Simulation summary

Compound, Space group, System, Method, Result
MgNiTi2O6, "R3, #146", +1% biaxial strain in the (0001) plane, rigid-ion Morse (force field), strain energy 2.659 meV per atom; average in-plane stress (tensile positive) 4.011 GPa
Cu3AgBr4, P-43m, +1% biaxial strain in the (001) plane, DFT-PBE, strain energy 0.400 meV per atom; average in-plane stress (tensile positive) 0.257 GPa
zinc aluminate spinel, -, "+2.4% biaxial strain in the (001) plane, other dimensions held", DFT-r2SCAN, strain energy 14.80 meV per atom; average in-plane stress (tensile positive) 10.26 GPa
CdZnW2O8, "P2, #3", +1.6% uniaxial strain along [001], CHGNet 0.3.0 (machine-learned potential), strain energy 1.226 meV per atom; uniaxial normal stress (compression negative) 1.987 GPa